Computed values

| Compound | Case | Functional | Remark | Result |
|---|---|---|---|---|
| amorphous HfO₂ surface at a coverage of 6.7 OH per nm² | C atom (bonded to H, C and N; 1.1 Å below the adsorbate-free surface's top heavy atom) of intact adsorbed imidazole, areal coverage of 0.84 per square nanometer | HSE06 ΔSCF on r2SCAN+rVV10 geometries | not checked against measurements; one small patch, and a learned potential made the glass | core-level C 1s binding-energy shift (relative to C bonded to H, C and N in gaseous imidazole, 1.37 and 1.37 Å from its heavy neighbours) -0.66 eV |
| α-cristobalite SiO₂(101) surface with 4.9 single silanol groups per nm² | C atom (in C6H18HfN3; bonded to 3 H and N; one of 6 alike) of the adsorbed product of the step O-H* + HfCp(NMe2)3 → O-Hf(NMe2)3* + CpH, areal coverage of 0.61 per square nanometer | HSE06 ΔSCF on r2SCAN+rVV10 geometries | not checked against measurements; the product may have lower forms | core-level C 1s binding-energy shift (relative to C bonded to 3 H and N in gaseous HfCp(NMe2)3) 0.04 eV |